We ran r²SCAN on C interstitial near the nitrided SiO2/4H-SiC interface on the polar (0001) and (000-1) faces (1.8 Å into the amorphous SiO2 from interface 1, the Si face, (0001), of 4H-SiC against nitrided SiO2, bonded to 1 C + 1 H at charge +2, bonded to 1 C + 2 Si at charge -2) (remark: one site in one model; shallow levels aren't counted; its rebonding leaves an atom further out short of a bond; the defect moves or rebonds away from this site) and found that its stable charge with the Fermi level at the VBM of 4H-SiC is 2 e and its stable charge with the Fermi level at the CBM of 4H-SiC is 0.00 e.